DFT results

Compound	Space group	Theory	Lowest optical phonon at the zone centre (negative if imaginary) [cm⁻¹]
Si7Ge5	Cm	PET-OMAD-S (machine-learned potential)	57.03
KBiSTe	R3m	SevenNet-0 (machine-learned potential)	43.18
Co2Ag2Cu	I4mm	EAM (force field)	83.21
ordered W0.5Mo0.5Ni	P4/mmm	DFT-PBEsol	120.0
Na2SeCl2Br4	I4/m	MACE-MPA-0+D3(BJ) (machine-learned potential)	-58.28
Sc4As2SbSe	P2/m	PET-OMat-S (machine-learned potential)	90.14
LaY4	I4/m	PET-OMat-S (machine-learned potential)	66.44
SrSnS2	Pmc21	PET-OMAD-S (machine-learned potential)	27.64